compound & symmetry & functional & volume per atom [Å^3/atom] \\
\hline
LaAt3 & #63 & r2SCAN+D4 & 43 \\